Relaxed structures from a DFT study of these cases:
- the Σ17 (410)[001] symmetric tilt grain boundary in fcc Cu; pulled along its normal at 0 K with the lateral lattice held, 54-site bicrystal 3.6 Å across at its narrowest with boundaries 12 Å apart
- a perfect crystal of fcc Cu; pulled normal to (410) at 0 K with the lateral lattice held and no shear, in its smallest cell

They can include metastable forms, forms that only their symmetry keeps from distorting, and reference structures, such as a clean host or a free molecule. Many lattices were held, and may come from another functional. Learned potentials proposed many of the starting structures, and made any amorphous part.

A periodic cell (54 Cu atoms), relaxed in r2SCAN with the lattice held, which leaves a tensile stress of 0.3 GPa along z:
54
Lattice="3.5828 0 0 -1.7914 7.3861 0 0 0 23.9708" pbc="T T T"
Cu 1.784 3.166 0.014
Cu -0.008 5.019 0.003
Cu 1.785 6.83 0.004
Cu -0.006 1.588 1.16
Cu -0.006 7.184 1.537
Cu 1.786 5.339 1.858
Cu -0.006 3.724 2.202
Cu 1.786 2.015 2.746
Cu -0.005 0.195 3.214
Cu -0.005 5.835 3.625
Cu 1.787 4.132 4.036
Cu -0.005 2.411 4.449
Cu 1.787 0.654 4.907
Cu 1.788 6.288 5.368
Cu -0.004 4.556 5.793
Cu 1.788 2.832 6.199
Cu -0.003 1.1 6.625
Cu -0.003 6.734 7.086
Cu 1.788 4.977 7.544
Cu -0.003 3.256 7.957
Cu 1.789 1.553 8.368
Cu 1.789 7.194 8.779
Cu -0.002 5.373 9.247
Cu 1.789 3.665 9.792
Cu -0.003 2.049 10.136
Cu 1.789 0.205 10.457
Cu 1.789 5.802 10.833
Cu -0.003 0.559 11.99
Cu 1.79 2.371 11.991
Cu -0.003 4.224 11.974
Cu 1.788 5.798 13.143
Cu 1.788 0.204 13.522
Cu -0.004 2.05 13.843
Cu 1.787 3.665 14.19
Cu -0.004 5.375 14.732
Cu 1.787 7.194 15.198
Cu 1.787 1.554 15.61
Cu -0.005 3.258 16.022
Cu 1.787 4.979 16.435
Cu -0.005 6.736 16.893
Cu -0.005 1.102 17.353
Cu 1.786 2.834 17.779
Cu -0.006 4.559 18.186
Cu 1.786 6.29 18.612
Cu 1.785 0.656 19.072
Cu -0.006 2.413 19.53
Cu 1.785 4.134 19.943
Cu -0.006 5.838 20.355
Cu -0.007 0.198 20.767
Cu 1.785 2.017 21.234
Cu -0.007 3.725 21.776
Cu 1.785 5.34 22.122
Cu -0.007 7.186 22.444
Cu -0.007 1.592 22.822

A periodic cell (54 Cu atoms), relaxed in r2SCAN with the lattice held, which leaves a tensile stress of 5.4 GPa along z:
54
Lattice="3.5828 0 0 -1.7914 7.3861 0 0 0 24.69" pbc="T T T"
Cu 1.781 3.111 0.021
Cu -0.011 4.96 0.004
Cu 1.782 6.774 0.004
Cu -0.009 1.543 1.186
Cu -0.009 7.13 1.594
Cu 1.783 5.31 1.922
Cu -0.008 3.684 2.287
Cu 1.783 1.971 2.838
Cu -0.008 0.174 3.313
Cu -0.008 5.812 3.739
Cu 1.784 4.109 4.158
Cu -0.007 2.393 4.592
Cu 1.784 0.644 5.06
Cu 1.785 6.283 5.525
Cu -0.005 4.555 5.965
Cu 1.786 2.836 6.389
Cu -0.005 1.107 6.829
Cu -0.003 6.747 7.293
Cu 1.788 4.998 7.762
Cu -0.003 3.281 8.197
Cu 1.789 1.578 8.614
Cu 1.789 7.217 9.041
Cu -0.002 5.419 9.515
Cu 1.789 3.706 10.068
Cu -0.002 2.08 10.433
Cu 1.79 0.26 10.76
Cu 1.791 5.847 11.166
Cu 0.001 4.277 12.325
Cu -0.001 0.614 12.351
Cu 1.793 2.427 12.352
Cu 1.791 5.837 13.527
Cu 1.79 0.254 13.938
Cu -0.002 2.077 14.268
Cu 1.79 3.702 14.636
Cu -0.002 5.416 15.183
Cu 1.789 7.211 15.656
Cu 1.789 1.573 16.084
Cu -0.003 3.277 16.503
Cu 1.788 4.994 16.937
Cu -0.003 6.743 17.405
Cu -0.004 1.104 17.869
Cu 1.786 2.832 18.31
Cu -0.005 4.552 18.734
Cu 1.786 6.281 19.174
Cu 1.784 0.641 19.638
Cu -0.007 2.39 20.107
Cu 1.784 4.107 20.541
Cu -0.008 5.812 20.959
Cu -0.008 0.174 21.388
Cu 1.783 1.969 21.86
Cu -0.008 3.683 22.409
Cu 1.783 5.309 22.776
Cu -0.009 7.131 23.106
Cu -0.01 1.547 23.516

A periodic cell (54 Cu atoms), relaxed in r2SCAN with the lattice held, which leaves a tensile stress of 9.3 GPa along z:
54
Lattice="3.5828 0 0 -1.7914 7.3861 0 0 0 25.4091" pbc="T T T"
Cu 1.785 3.079 0.379
Cu -0.006 1.461 1.251
Cu -0.006 7.071 1.65
Cu 1.785 5.29 1.979
Cu -0.006 3.644 2.369
Cu 1.786 1.926 2.945
Cu -0.006 0.141 3.426
Cu -0.005 5.79 3.855
Cu 1.786 4.091 4.279
Cu -0.005 2.376 4.74
Cu 1.787 0.635 5.215
Cu 1.788 6.279 5.685
Cu -0.003 4.554 6.133
Cu 1.789 2.841 6.577
Cu -0.002 1.116 7.026
Cu -0.001 6.761 7.496
Cu 1.791 5.019 7.971
Cu 0 3.305 8.432
Cu 1.792 1.606 8.855
Cu 1.792 7.255 9.285
Cu 0 5.47 9.765
Cu 1.792 3.753 10.342
Cu 0.001 2.107 10.731
Cu 1.792 0.326 11.061
Cu 1.793 5.936 11.459
Cu 0.001 4.318 12.332
Cu 0.001 0.661 12.724
Cu 1.793 2.491 12.746
Cu 1.791 5.801 13.877
Cu 1.792 0.262 14.349
Cu 0 2.077 14.717
Cu 1.791 3.715 15.154
Cu 0 5.439 15.644
Cu 1.791 7.2 16.099
Cu 1.791 1.564 16.559
Cu -0.001 3.286 17.002
Cu 1.79 5.012 17.453
Cu -0.002 6.753 17.918
Cu -0.003 1.103 18.38
Cu 1.788 2.835 18.838
Cu -0.003 4.563 19.281
Cu 1.787 6.295 19.739
Cu 1.786 0.646 20.202
Cu -0.005 2.386 20.666
Cu 1.786 4.113 21.117
Cu -0.006 5.834 21.56
Cu -0.006 0.198 22.021
Cu 1.785 1.958 22.476
Cu -0.006 3.683 22.965
Cu 1.785 5.321 23.402
Cu -0.007 7.135 23.771
Cu -0.006 1.595 24.243
Cu -0.007 4.906 25.373
Cu 1.785 6.736 25.396

A periodic cell (54 Cu atoms), relaxed in r2SCAN with the lattice held, which leaves a tensile stress of 12.8 GPa along z:
54
Lattice="3.5828 0 0 -1.7914 7.3861 0 0 0 26.1282" pbc="T T T"
Cu 1.788 3.076 0.546
Cu -0.004 1.429 1.298
Cu -0.004 7.045 1.708
Cu 1.787 5.286 2.049
Cu -0.004 3.623 2.478
Cu 1.787 1.9 3.052
Cu -0.004 0.129 3.531
Cu -0.004 5.784 3.972
Cu 1.788 4.083 4.409
Cu -0.003 2.366 4.891
Cu 1.789 0.631 5.368
Cu 1.79 6.282 5.842
Cu -0.001 4.556 6.301
Cu 1.791 2.842 6.768
Cu 0 1.118 7.226
Cu 0.001 6.768 7.7
Cu 1.793 5.033 8.177
Cu 0.002 3.316 8.66
Cu 1.794 1.614 9.096
Cu 1.794 7.269 9.537
Cu 0.003 5.499 10.016
Cu 1.794 3.776 10.59
Cu 0.003 2.112 11.019
Cu 1.795 0.353 11.361
Cu 1.795 5.969 11.771
Cu 0.003 4.321 12.52
Cu 0.003 0.686 13.086
Cu 1.795 2.52 13.113
Cu 1.793 5.797 14.254
Cu 1.795 0.271 14.765
Cu 0.003 2.072 15.153
Cu 1.795 3.727 15.643
Cu 0.003 5.457 16.106
Cu 1.794 7.199 16.557
Cu 1.794 1.56 17.034
Cu 0.002 3.288 17.494
Cu 1.793 5.02 17.964
Cu 0.001 6.756 18.431
Cu 0 1.102 18.897
Cu 1.791 2.834 19.368
Cu 0 4.564 19.828
Cu 1.791 6.297 20.3
Cu 1.79 0.642 20.765
Cu -0.002 2.379 21.232
Cu 1.789 4.11 21.702
Cu -0.003 5.839 22.162
Cu -0.003 0.2 22.64
Cu 1.788 1.943 23.091
Cu -0.004 3.672 23.554
Cu 1.788 5.327 24.043
Cu -0.004 7.127 24.431
Cu -0.003 1.602 24.943
Cu -0.004 4.877 26.081
Cu 1.788 6.712 26.11

A periodic cell (54 Cu atoms), relaxed in r2SCAN with the lattice held, which leaves a tensile stress of 15.4 GPa along z:
54
Lattice="3.5828 0 0 -1.7914 7.3861 0 0 0 26.8473" pbc="T T T"
Cu 1.79 3.119 0.726
Cu -0.002 1.43 1.34
Cu -0.002 7.05 1.773
Cu 1.789 5.31 2.137
Cu -0.002 3.621 2.608
Cu 1.79 1.891 3.163
Cu -0.001 0.134 3.639
Cu -0.001 5.792 4.096
Cu 1.791 4.084 4.548
Cu 0.001 2.362 5.045
Cu 1.793 0.631 5.522
Cu 1.794 6.285 6
Cu 0.003 4.557 6.47
Cu 1.795 2.838 6.954
Cu 0.004 1.111 7.424
Cu 0.005 6.764 7.902
Cu 1.798 5.033 8.379
Cu 0.007 3.311 8.876
Cu 1.799 1.602 9.328
Cu 1.8 7.261 9.785
Cu 0.009 5.504 10.261
Cu 1.801 3.774 10.815
Cu 0.009 2.086 11.287
Cu 1.801 0.345 11.651
Cu 1.801 5.965 12.084
Cu 0.01 4.276 12.698
Cu 0.009 0.687 13.442
Cu 1.8 2.505 13.434
Cu 1.799 5.82 14.668
Cu 1.801 0.286 15.188
Cu 0.009 2.07 15.583
Cu 1.8 3.742 16.138
Cu 0.009 5.474 16.578
Cu 1.799 7.206 17.025
Cu 1.799 1.561 17.512
Cu 0.007 3.291 17.988
Cu 1.799 5.028 18.477
Cu 0.006 6.762 18.946
Cu 0.005 1.103 19.417
Cu 1.796 2.834 19.9
Cu 0.005 4.565 20.372
Cu 1.795 6.296 20.856
Cu 1.794 0.637 21.327
Cu 0.003 2.371 21.796
Cu 1.794 4.107 22.284
Cu 0.001 5.838 22.76
Cu 0.001 0.192 23.247
Cu 1.792 1.924 23.694
Cu 0.001 3.656 24.134
Cu 1.791 5.329 24.689
Cu 0 7.113 25.084
Cu 0.001 1.578 25.605
Cu 0 4.891 26.838
Cu 1.791 6.71 26.83

A periodic cell (54 Cu atoms), relaxed in r2SCAN with the lattice held, which leaves a tensile stress of 15.8 GPa along z:
54
Lattice="3.5828 0 0 -1.7914 7.3861 0 0 0 27.0271" pbc="T T T"
Cu -0.005 4.925 0.081
Cu 1.784 3.155 0.798
Cu -0.007 1.45 1.348
Cu -0.007 7.075 1.797
Cu 1.784 5.34 2.176
Cu -0.008 3.637 2.653
Cu 1.784 1.902 3.196
Cu -0.006 0.152 3.671
Cu -0.006 5.808 4.135
Cu 1.786 4.095 4.589
Cu -0.004 2.371 5.086
Cu 1.789 0.639 5.562
Cu 1.79 6.292 6.042
Cu -0.002 4.561 6.513
Cu 1.791 2.84 7.001
Cu 0 1.109 7.471
Cu 0.002 6.761 7.95
Cu 1.794 5.03 8.427
Cu 0.004 3.306 8.925
Cu 1.795 1.594 9.379
Cu 1.796 7.251 9.84
Cu 0.007 5.499 10.315
Cu 1.799 3.765 10.863
Cu 0.008 2.065 11.337
Cu 1.8 0.329 11.712
Cu 1.799 5.953 12.16
Cu 0.008 4.254 12.726
Cu 1.799 2.478 13.432
Cu 0.01 0.679 13.523
Cu 1.807 5.844 14.788
Cu 1.805 0.299 15.29
Cu 0.013 2.075 15.686
Cu 1.805 3.754 16.27
Cu 0.014 5.485 16.696
Cu 1.805 7.215 17.139
Cu 1.805 1.565 17.624
Cu 0.012 3.295 18.108
Cu 1.803 5.033 18.603
Cu 0.01 6.765 19.068
Cu 0.009 1.102 19.539
Cu 1.8 2.832 20.023
Cu 0.008 4.563 20.5
Cu 1.798 6.292 20.986
Cu 1.797 0.629 21.457
Cu 0.005 2.361 21.921
Cu 1.795 4.1 22.416
Cu 0.003 5.829 22.902
Cu 0.002 0.179 23.387
Cu 1.792 1.909 23.827
Cu 0.001 3.64 24.251
Cu 1.791 5.32 24.844
Cu -0.001 7.094 25.239
Cu 0.001 1.545 25.733
Cu 1.787 6.721 27.01

A periodic cell (54 Cu atoms), relaxed in PBEsol with the lattice held, which leaves a tensile stress of 0.3 GPa along z:
54
Lattice="3.5692 0 0 -1.7846 7.3581 0 0 0 23.8799" pbc="T T T"
Cu -0.005 4.992 -0.001
Cu 1.78 6.797 -0.001
Cu -0.004 1.578 1.15
Cu -0.004 7.16 1.522
Cu 1.781 5.317 1.845
Cu -0.004 3.707 2.191
Cu 1.781 2.006 2.731
Cu -0.003 0.193 3.197
Cu -0.003 5.813 3.603
Cu 1.782 4.115 4.016
Cu -0.003 2.4 4.429
Cu 1.782 0.65 4.884
Cu 1.783 6.262 5.341
Cu -0.002 4.538 5.765
Cu 1.783 2.819 6.172
Cu -0.002 1.094 6.596
Cu -0.001 6.707 7.053
Cu 1.784 4.957 7.509
Cu -0.001 3.242 7.922
Cu 1.784 1.544 8.334
Cu 1.784 7.164 8.741
Cu 0 5.35 9.207
Cu 1.784 3.65 9.747
Cu 0 2.04 10.092
Cu 1.784 0.197 10.416
Cu 1.785 5.778 10.788
Cu 0 0.559 11.939
Cu 1.786 2.365 11.939
Cu 0.001 4.218 11.94
Cu 1.785 5.778 13.09
Cu 1.785 0.197 13.462
Cu 0 2.04 13.786
Cu 1.784 3.65 14.131
Cu 0 5.35 14.671
Cu 1.784 7.163 15.137
Cu 1.784 1.544 15.543
Cu -0.001 3.242 15.956
Cu 1.784 4.957 16.369
Cu -0.001 6.706 16.825
Cu -0.001 1.094 17.281
Cu 1.783 2.819 17.705
Cu -0.002 4.538 18.112
Cu 1.783 6.262 18.537
Cu 1.782 0.65 18.994
Cu -0.003 2.4 19.449
Cu 1.782 4.114 19.862
Cu -0.003 5.813 20.275
Cu -0.003 0.193 20.681
Cu 1.781 2.006 21.147
Cu -0.004 3.707 21.687
Cu 1.781 5.317 22.032
Cu -0.004 7.16 22.356
Cu -0.004 1.578 22.728
Cu 1.781 3.139 23.877

A periodic cell (54 Cu atoms), relaxed in PBEsol with the lattice held, which leaves a tensile stress of 5.6 GPa along z:
54
Lattice="3.5692 0 0 -1.7846 7.3581 0 0 0 24.5963" pbc="T T T"
Cu -0.013 4.938 0.004
Cu 1.773 6.747 0.002
Cu -0.011 1.546 1.174
Cu -0.011 7.114 1.58
Cu 1.773 5.294 1.914
Cu -0.011 3.674 2.281
Cu 1.774 1.968 2.824
Cu -0.011 0.18 3.295
Cu -0.01 5.797 3.72
Cu 1.775 4.098 4.14
Cu -0.01 2.386 4.573
Cu 1.775 0.644 5.038
Cu 1.776 6.262 5.499
Cu -0.008 4.54 5.938
Cu 1.777 2.825 6.362
Cu -0.007 1.103 6.8
Cu -0.006 6.721 7.262
Cu 1.778 4.978 7.727
Cu -0.006 3.267 8.161
Cu 1.779 1.568 8.58
Cu 1.779 7.185 9.004
Cu -0.005 5.396 9.476
Cu 1.78 3.691 10.022
Cu -0.005 2.069 10.387
Cu 1.78 0.251 10.72
Cu 1.781 5.819 11.124
Cu -0.004 0.614 12.299
Cu 1.783 2.424 12.298
Cu -0.003 4.272 12.307
Cu 1.781 5.822 13.476
Cu 1.781 0.252 13.878
Cu -0.004 2.069 14.21
Cu 1.78 3.69 14.573
Cu -0.004 5.395 15.123
Cu 1.78 7.185 15.594
Cu 1.78 1.567 16.018
Cu -0.005 3.265 16.436
Cu 1.779 4.976 16.87
Cu -0.006 6.718 17.336
Cu -0.007 1.101 17.798
Cu 1.777 2.822 18.236
Cu -0.007 4.536 18.659
Cu 1.776 6.258 19.098
Cu 1.776 0.64 19.56
Cu -0.009 2.383 20.026
Cu 1.775 4.094 20.46
Cu -0.01 5.791 20.879
Cu -0.01 0.173 21.3
Cu 1.774 1.964 21.774
Cu -0.011 3.67 22.325
Cu 1.774 5.291 22.687
Cu -0.011 7.107 23.017
Cu -0.012 1.535 23.418
Cu 1.772 3.09 24.569

A periodic cell (54 Cu atoms), relaxed in PBEsol with the lattice held, which leaves a tensile stress of 10.1 GPa along z:
54
Lattice="3.5692 0 0 -1.7846 7.3581 0 0 0 25.3127" pbc="T T T"
Cu -0.012 4.896 0.002
Cu 1.773 6.708 0.001
Cu -0.01 1.519 1.199
Cu -0.01 7.077 1.635
Cu 1.774 5.276 1.975
Cu -0.01 3.645 2.372
Cu 1.775 1.935 2.918
Cu -0.009 0.165 3.392
Cu -0.009 5.782 3.83
Cu 1.776 4.081 4.261
Cu -0.008 2.369 4.715
Cu 1.777 0.633 5.189
Cu 1.778 6.256 5.653
Cu -0.006 4.535 6.107
Cu 1.778 2.821 6.55
Cu -0.006 1.101 7.002
Cu -0.005 6.724 7.466
Cu 1.78 4.988 7.939
Cu -0.004 3.277 8.396
Cu 1.781 1.574 8.825
Cu 1.781 7.192 9.264
Cu -0.003 5.423 9.738
Cu 1.782 3.712 10.284
Cu -0.002 2.08 10.681
Cu 1.782 0.28 11.021
Cu 1.781 5.838 11.456
Cu -0.003 0.648 12.655
Cu 1.783 2.46 12.653
Cu -0.004 4.311 12.681
Cu 1.782 5.848 13.862
Cu 1.781 0.284 14.292
Cu -0.005 2.082 14.629
Cu 1.78 3.715 15.022
Cu -0.004 5.424 15.575
Cu 1.78 7.195 16.051
Cu 1.779 1.577 16.487
Cu -0.005 3.278 16.915
Cu 1.779 4.988 17.373
Cu -0.006 6.724 17.845
Cu -0.007 1.101 18.31
Cu 1.777 2.821 18.762
Cu -0.008 4.533 19.206
Cu 1.776 6.255 19.657
Cu 1.775 0.631 20.123
Cu -0.011 2.367 20.596
Cu 1.774 4.077 21.053
Cu -0.012 5.778 21.482
Cu -0.011 0.16 21.918
Cu 1.774 1.932 22.394
Cu -0.012 3.641 22.946
Cu 1.773 5.273 23.34
Cu -0.012 7.072 23.677
Cu -0.011 1.508 24.106
Cu 1.773 3.046 25.286

A periodic cell (54 Cu atoms), relaxed in PBEsol with the lattice held, which leaves a tensile stress of 13.3 GPa along z:
54
Lattice="3.5692 0 0 -1.7846 7.3581 0 0 0 26.0291" pbc="T T T"
Cu -0.012 4.843 0.049
Cu 1.773 6.676 0.014
Cu -0.01 1.595 1.169
Cu -0.012 7.102 1.682
Cu 1.773 5.301 2.07
Cu -0.011 3.653 2.554
Cu 1.774 1.931 3.017
Cu -0.011 0.192 3.471
Cu -0.01 5.809 3.945
Cu 1.776 4.087 4.405
Cu -0.009 2.361 4.872
Cu 1.776 0.631 5.339
Cu 1.777 6.263 5.804
Cu -0.007 4.537 6.274
Cu 1.778 2.811 6.733
Cu -0.006 1.085 7.203
Cu -0.005 6.716 7.668
Cu 1.781 4.986 8.135
Cu -0.004 3.261 8.602
Cu 1.782 1.539 9.062
Cu 1.782 7.156 9.535
Cu -0.002 5.416 9.99
Cu 1.783 3.695 10.455
Cu -0.002 2.047 10.936
Cu 1.784 0.247 11.323
Cu 1.784 5.752 11.837
Cu -0.001 0.671 12.991
Cu 1.785 2.502 12.958
Cu 0 4.309 13.494
Cu 1.784 5.934 14.303
Cu 1.783 0.34 14.706
Cu -0.002 2.1 15.04
Cu 1.783 3.752 15.468
Cu -0.002 5.466 16.045
Cu 1.782 7.231 16.523
Cu 1.782 1.599 16.958
Cu -0.003 3.294 17.396
Cu 1.781 5.003 17.878
Cu -0.005 6.732 18.355
Cu -0.006 1.103 18.824
Cu 1.778 2.821 19.283
Cu -0.007 4.529 19.749
Cu 1.777 6.247 20.207
Cu 1.776 0.617 20.678
Cu -0.009 2.346 21.154
Cu 1.775 4.056 21.637
Cu -0.011 5.751 22.074
Cu -0.011 0.118 22.509
Cu 1.774 1.882 22.987
Cu -0.012 3.596 23.562
Cu 1.773 5.25 23.991
Cu -0.012 7.009 24.328
Cu -0.012 1.414 24.731
Cu 1.774 3.041 25.527

A periodic cell (54 Cu atoms), relaxed in PBEsol with the lattice held, which leaves a tensile stress of 16.2 GPa along z:
54
Lattice="3.5692 0 0 -1.7846 7.3581 0 0 0 26.7455" pbc="T T T"
Cu -0.009 4.85 0.035
Cu 1.776 6.677 0.012
Cu -0.009 1.602 1.197
Cu -0.01 7.1 1.742
Cu 1.776 5.312 2.138
Cu -0.009 3.646 2.681
Cu 1.776 1.921 3.122
Cu -0.008 0.192 3.574
Cu -0.007 5.814 4.059
Cu 1.779 4.087 4.538
Cu -0.006 2.356 5.021
Cu 1.78 0.627 5.491
Cu 1.781 6.261 5.963
Cu -0.003 4.535 6.444
Cu 1.782 2.808 6.917
Cu -0.002 1.081 7.398
Cu 0 6.716 7.871
Cu 1.785 4.987 8.341
Cu 0.001 3.257 8.824
Cu 1.787 1.529 9.301
Cu 1.788 7.151 9.787
Cu 0.003 5.422 10.24
Cu 1.789 3.697 10.682
Cu 0.004 2.031 11.219
Cu 1.789 0.243 11.619
Cu 1.789 5.74 12.168
Cu 0.004 0.673 13.347
Cu 1.788 2.503 13.317
Cu 0.003 4.28 14.022
Cu 1.789 5.942 14.711
Cu 1.789 0.344 15.127
Cu 0.004 2.085 15.476
Cu 1.789 3.757 15.946
Cu 0.003 5.478 16.513
Cu 1.788 7.231 16.988
Cu 1.787 1.595 17.437
Cu 0.002 3.295 17.889
Cu 1.786 5.009 18.388
Cu 0 6.734 18.866
Cu -0.001 1.101 19.341
Cu 1.783 2.821 19.809
Cu -0.003 4.531 20.294
Cu 1.782 6.251 20.763
Cu 1.78 0.619 21.238
Cu -0.006 2.344 21.716
Cu 1.778 4.057 22.214
Cu -0.007 5.757 22.666
Cu -0.008 0.121 23.116
Cu 1.776 1.874 23.591
Cu -0.008 3.594 24.156
Cu 1.775 5.268 24.626
Cu -0.009 7.008 24.977
Cu -0.009 1.41 25.394
Cu 1.776 3.075 26.077

A periodic cell (54 Cu atoms), relaxed in PBEsol with the lattice held, which leaves a tensile stress of 17.3 GPa along z:
54
Lattice="3.5692 0 0 -1.7846 7.3581 0 0 0 27.1037" pbc="T T T"
Cu 1.776 6.694 0.01
Cu -0.009 1.582 1.249
Cu -0.009 7.094 1.778
Cu 1.776 5.316 2.173
Cu -0.008 3.644 2.759
Cu 1.777 1.916 3.188
Cu -0.007 0.191 3.634
Cu -0.007 5.819 4.121
Cu 1.779 4.092 4.608
Cu -0.005 2.359 5.101
Cu 1.78 0.632 5.571
Cu 1.782 6.27 6.044
Cu -0.003 4.545 6.531
Cu 1.782 2.818 7.01
Cu -0.002 1.093 7.496
Cu -0.001 6.731 7.97
Cu 1.784 5.004 8.438
Cu 0 3.269 8.932
Cu 1.786 1.543 9.421
Cu 1.787 7.17 9.907
Cu 0.002 5.446 10.352
Cu 1.787 3.718 10.78
Cu 0.003 2.044 11.369
Cu 1.788 0.267 11.764
Cu 1.788 5.78 12.29
Cu 0.003 0.663 13.533
Cu 1.788 2.471 13.575
Cu 0.004 4.234 14.317
Cu 1.789 5.926 14.914
Cu 1.788 0.324 15.348
Cu 0.004 2.055 15.717
Cu 1.788 3.745 16.203
Cu 0.003 5.471 16.755
Cu 1.787 7.219 17.229
Cu 1.787 1.582 17.689
Cu 0.001 3.288 18.148
Cu 1.785 5.005 18.649
Cu -0.001 6.73 19.127
Cu -0.002 1.098 19.606
Cu 1.782 2.821 20.079
Cu -0.003 4.535 20.571
Cu 1.781 6.259 21.044
Cu 1.78 0.626 21.522
Cu -0.005 2.351 22
Cu 1.778 4.069 22.502
Cu -0.007 5.774 22.961
Cu -0.008 0.138 23.42
Cu 1.776 1.886 23.895
Cu -0.009 3.612 24.446
Cu 1.775 5.301 24.933
Cu -0.009 7.033 25.3
Cu -0.009 1.432 25.734
Cu 1.776 3.121 26.337
Cu -0.008 4.885 27.079

A periodic cell (54 Cu atoms), relaxed in PBEsol with the lattice held, which leaves a tensile stress of 17.0 GPa along z:
54
Lattice="3.5692 0 0 -1.7846 7.3581 0 0 0 27.2828" pbc="T T T"
Cu 1.774 6.703 0.009
Cu -0.008 1.531 1.325
Cu -0.01 7.071 1.806
Cu 1.776 5.32 2.241
Cu -0.008 3.624 2.848
Cu 1.776 1.899 3.244
Cu -0.008 0.181 3.68
Cu -0.007 5.813 4.17
Cu 1.779 4.086 4.666
Cu -0.005 2.349 5.161
Cu 1.779 0.627 5.62
Cu 1.78 6.271 6.093
Cu -0.003 4.548 6.579
Cu 1.782 2.821 7.058
Cu -0.003 1.098 7.545
Cu -0.001 6.743 8.018
Cu 1.785 5.02 8.477
Cu 0 3.283 8.971
Cu 1.785 1.557 9.469
Cu 1.786 7.189 9.957
Cu 0.002 5.47 10.394
Cu 1.787 3.746 10.791
Cu 0.003 2.052 11.4
Cu 1.787 0.297 11.829
Cu 1.788 5.834 12.314
Cu 0.002 0.668 13.623
Cu 1.786 2.443 13.867
Cu 0 4.215 14.514
Cu 1.786 5.921 15.019
Cu 1.786 0.304 15.469
Cu 0.001 2.031 15.866
Cu 1.786 3.741 16.353
Cu 0.001 5.472 16.886
Cu 1.785 7.211 17.359
Cu 1.784 1.575 17.824
Cu -0.001 3.286 18.284
Cu 1.783 5.006 18.78
Cu -0.003 6.732 19.258
Cu -0.004 1.102 19.736
Cu 1.78 2.827 20.209
Cu -0.006 4.545 20.698
Cu 1.779 6.27 21.171
Cu 1.778 0.639 21.649
Cu -0.008 2.365 22.126
Cu 1.775 4.085 22.622
Cu -0.009 5.797 23.082
Cu -0.011 0.16 23.548
Cu 1.773 1.898 24.021
Cu -0.012 3.63 24.552
Cu 1.772 5.343 25.041
Cu -0.013 7.069 25.44
Cu -0.012 1.45 25.892
Cu 1.772 3.158 26.387
Cu -0.012 4.93 27.03

A periodic cell (54 Cu atoms), relaxed in RPBE with the lattice held, which leaves a tensile stress of 0.2 GPa along z:
54
Lattice="3.6801 0 0 -1.84 7.5866 0 0 0 24.6215" pbc="T T T"
Cu -0.007 5.15 0.003
Cu 1.835 7.003 0.003
Cu -0.005 1.622 1.19
Cu -0.005 7.376 1.575
Cu 1.836 5.482 1.91
Cu -0.004 3.818 2.266
Cu 1.835 2.062 2.823
Cu -0.005 0.196 3.3
Cu -0.004 5.988 3.721
Cu 1.836 4.238 4.145
Cu -0.004 2.47 4.572
Cu 1.837 0.665 5.04
Cu 1.837 6.453 5.51
Cu -0.002 4.674 5.949
Cu 1.838 2.903 6.367
Cu -0.002 1.124 6.805
Cu -0.001 6.912 7.275
Cu 1.839 5.107 7.743
Cu -0.001 3.339 8.171
Cu 1.84 1.589 8.594
Cu 1.84 7.382 9.014
Cu 0 5.516 9.492
Cu 1.841 3.761 10.051
Cu 0 2.096 10.405
Cu 1.84 0.202 10.74
Cu 1.84 5.957 11.124
Cu 0 0.574 12.313
Cu 1.841 2.427 12.313
Cu 0 4.341 12.312
Cu 1.84 5.956 13.501
Cu 1.84 0.202 13.886
Cu -0.001 2.095 14.221
Cu 1.839 3.76 14.576
Cu 0 5.516 15.134
Cu 1.839 7.381 15.611
Cu 1.839 1.589 16.033
Cu -0.001 3.339 16.455
Cu 1.839 5.107 16.882
Cu -0.002 6.911 17.351
Cu -0.003 1.124 17.821
Cu 1.837 2.903 18.26
Cu -0.003 4.675 18.677
Cu 1.837 6.453 19.116
Cu 1.836 0.665 19.585
Cu -0.004 2.47 20.055
Cu 1.836 4.238 20.482
Cu -0.005 5.987 20.905
Cu -0.005 0.195 21.325
Cu 1.834 2.06 21.803
Cu -0.005 3.817 22.362
Cu 1.835 5.481 22.716
Cu -0.006 7.374 23.05
Cu -0.006 1.619 23.434
Cu 1.834 3.236 24.616

A periodic cell (54 Cu atoms), relaxed in RPBE with the lattice held, which leaves a tensile stress of 4.1 GPa along z:
54
Lattice="3.6801 0 0 -1.84 7.5866 0 0 0 25.3602" pbc="T T T"
Cu -0.009 5.096 0.005
Cu 1.832 6.953 0.004
Cu -0.008 1.586 1.216
Cu -0.008 7.327 1.635
Cu 1.833 5.46 1.979
Cu -0.007 3.783 2.355
Cu 1.833 2.022 2.918
Cu -0.007 0.183 3.401
Cu -0.007 5.972 3.84
Cu 1.834 4.219 4.27
Cu -0.006 2.454 4.719
Cu 1.835 0.657 5.198
Cu 1.836 6.451 5.672
Cu -0.003 4.674 6.125
Cu 1.836 2.906 6.56
Cu -0.003 1.13 7.015
Cu -0.002 6.923 7.488
Cu 1.839 5.126 7.967
Cu -0.001 3.361 8.417
Cu 1.839 1.609 8.846
Cu 1.84 7.398 9.285
Cu 0 5.558 9.767
Cu 1.84 3.797 10.331
Cu 0 2.121 10.709
Cu 1.841 0.253 11.051
Cu 1.84 5.995 11.47
Cu 0 0.625 12.683
Cu 1.842 2.482 12.683
Cu 0.001 4.392 12.694
Cu 1.84 5.998 13.899
Cu 1.84 0.255 14.316
Cu 0 2.121 14.659
Cu 1.84 3.797 15.034
Cu -0.001 5.558 15.6
Cu 1.839 7.4 16.083
Cu 1.839 1.609 16.521
Cu -0.002 3.361 16.95
Cu 1.838 5.125 17.4
Cu -0.003 6.922 17.879
Cu -0.004 1.129 18.353
Cu 1.835 2.906 18.807
Cu -0.004 4.674 19.242
Cu 1.835 6.45 19.695
Cu 1.834 0.656 20.169
Cu -0.007 2.454 20.648
Cu 1.833 4.218 21.098
Cu -0.007 5.969 21.526
Cu -0.008 0.179 21.964
Cu 1.832 2.021 22.449
Cu -0.007 3.782 23.015
Cu 1.833 5.458 23.389
Cu -0.009 7.324 23.732
Cu -0.008 1.579 24.148
Cu 1.832 3.187 25.35
